DFT results

* Si8GeCSn6 (Cm): DFT-PBE (remark: doubtful: the cell and its end members may not have kept one structure) ΔE_mix vs. Pm Si₄GeSn₃ and Pm Si₄CSn₃ 75.72 meV atom⁻¹